[DFT-PBE] (100)-oriented YFeAsS surface (P4/nmm), 4.4 Å thick film: average nearest-neighbor distance = 2.474 Å, vertical distance between the film's topmost and bottommost nuclei = 2.992 Å, separation of the closest pair of atoms = 2.297 Å
[DFT-PBEsol] (010)-oriented Si2GeC surface (Cm), 5.2 Å thick film: average nearest-neighbor distance = 2.011 Å, vertical distance between the film's topmost and bottommost nuclei = 4.691 Å, separation of the closest pair of atoms = 1.805 Å
[DFT (LDA)] Bi3Sb3SeS2Te6, sheet: average nearest-neighbor distance = 2.905 Å, vertical distance between the top and bottom atoms = 7.298 Å, unit-cell parameter a = 7.218 Å, mean Se–neighbor distance (3 nearest neighbors) = 2.846 Å, mean S–neighbor distance (3 nearest neighbors) = 2.726 Å
[DFT-PBE] (010)-oriented Ga3PAs2 surface (Imm2), 6.0 Å thick film: average nearest-neighbor distance = 2.424 Å, vertical distance between the film's topmost and bottommost nuclei = 4.494 Å, separation of the closest pair of atoms = 2.396 Å
[DFT-PBE] (110)-oriented MoWGe2Si2 surface (P4mm), 4.6 Å thick film: average nearest-neighbor distance = 2.550 Å, vertical distance between the film's topmost and bottommost nuclei = 3.178 Å, separation of the closest pair of atoms = 2.500 Å
[DFT-PBEsol] NbAsP, (100) film, film thickness ~8 Å, plane indexed on the ordered lattice, Ge replacing the outermost As atoms: average nearest-neighbor distance = 2.405 Å, vertical distance between the top and bottom atoms = 6.387 Å, nearest-neighbor distance between a substituted site and the rest of the film = 2.660 Å
[DFT-r2SCAN] (010)-oriented CuMg2 surface (Fddd), 6.7 Å thick film: average nearest-neighbor distance = 2.593 Å, vertical distance between the film's topmost and bottommost nuclei = 5.942 Å, separation of the closest pair of atoms = 2.492 Å
[DFT (LDA)] (11-20)-oriented AlGa4P5 surface (R3m), 5.7 Å thick film: average nearest-neighbor distance = 2.319 Å, vertical distance between the film's topmost and bottommost nuclei = 4.235 Å, separation of the closest pair of atoms = 2.297 Å
[DFT-PBE] (100)-oriented CdPdHf4 surface (C2/m), 17.8 Å thick film: average nearest-neighbor distance = 2.950 Å, vertical distance between the film's topmost and bottommost nuclei = 15.55 Å, separation of the closest pair of atoms = 2.892 Å
[DFT-PBEsol] (001)-oriented CdO surface (Fm-3m), 9.4 Å thick film: average nearest-neighbor distance = 2.344 Å, vertical distance between the film's topmost and bottommost nuclei = 7.062 Å, separation of the closest pair of atoms = 2.337 Å
[DFT-PBEsol] PtNiGeSi (Pmn21), (100) surface, 5.2 Å film: average nearest-neighbor distance = 2.319 Å, vertical distance between the film's topmost and bottommost nuclei = 3.558 Å, separation of the closest pair of atoms = 2.231 Å
[DFT-PBEsol] (11-20)-oriented wurtzite GaP surface, 7.7 Å thick film: average nearest-neighbor distance = 2.317 Å, vertical distance between the film's topmost and bottommost nuclei = 6.121 Å, separation of the closest pair of atoms = 2.295 Å
[DFT-PBEsol] (11-20)-oriented YLaO3 surface (P3m1), 7.6 Å thick film: average nearest-neighbor distance = 2.209 Å, vertical distance between the film's topmost and bottommost nuclei = 5.932 Å, separation of the closest pair of atoms = 2.133 Å
[DFT-PBEsol] (001)-oriented LiRbF2 surface (C2/c), 3.9 Å thick film: average nearest-neighbor distance = 1.994 Å, vertical distance between the film's topmost and bottommost nuclei = 2.641 Å, separation of the closest pair of atoms = 1.760 Å
[DFT-PBEsol] (110)-oriented SnFe3 surface (Fm-3m), 8.4 Å thick film: average nearest-neighbor distance = 2.491 Å, vertical distance between the film's topmost and bottommost nuclei = 7.239 Å, separation of the closest pair of atoms = 2.399 Å
[DFT-PBEsol] (010)-oriented BiSbSeTe2 surface (Cm), 8.5 Å thick film: average nearest-neighbor distance = 2.772 Å, vertical distance between the film's topmost and bottommost nuclei = 6.750 Å, separation of the closest pair of atoms = 2.660 Å